[r²SCAN] D019 MoCo3 [P63/mmc], W substituting for Co, 1 in 18: unit-cell edge length a = 5.099 Å, unit cell dimension c = 4.137 Å, mean distance between the dopant and its 12 nearest neighbours = 2.588 Å, relative change in volume per atom = 2.603 %
[r²SCAN] Sc-In compound Sc3In5 [Cmmm], point defect Ga_In (site 3 of 3), 1 in 20: unit-cell edge length a = 8.857 Å, b = 8.950 Å, unit cell dimension c = 4.501 Å, mean distance between the dopant and its 12 nearest neighbours = 3.127 Å, relative change in volume per atom = -0.947 %
[r²SCAN] Zr-Sn compound Zr2Sn [P4/nmm]: unit-cell edge length a = 4.135 Å, unit cell dimension c = 8.072 Å
[r²SCAN] Pd2BiTe3 (palladium bismuth telluride) [P-3m1], point defect As_Bi, 1 in 6: unit-cell edge length a = 8.150 Å, unit cell dimension c = 5.253 Å, mean distance between the dopant and its 3 nearest neighbours = 2.684 Å, relative change in volume per atom = -1.772 %
[r²SCAN] TaMo3Si2Ge6 [Pm], W substituting for Mo (next to 5 Ge and 4 Si), 1 in 6: unit-cell edge length a = 6.331 Å, b = 3.422 Å, unit cell dimension c = 8.616 Å, mean distance between the dopant and its 9 nearest neighbours = 2.659 Å, relative change in volume per atom = -0.045 %
[PBEsol] As1 Cl1 Te1, point defect O_Cl in a sheet, 1 in 12: unit-cell edge length a = 3.837 Å, thickness t measured between outermost atomic centres = 3.408 Å, mean distance between the dopant and its 3 nearest neighbours = 2.209 Å, relative change in area per atom = -1.004 %
[HSE06] K2Li2ThS4 (potassium lithium thorium sulfide) [C2/m], point defect P_S (next to 1 Li), 1 in 16: unit-cell edge length a = 14.92 Å, b = 4.167 Å, unit cell dimension c = 7.594 Å, mean distance between the dopant and the closest atom = 2.636 Å, relative change in volume per atom = 0.712 %
[r²SCAN] Pb4SnS5 (lead tin sulfide) [C2/m]: unit-cell edge length a = 13.94 Å, b = 4.203 Å, unit cell dimension c = 10.29 Å, density = 7.009 g/cc, average nearest-neighbor distance ⟨dNN⟩ = 2.950 Å, β (conventional cell) = 119.5 °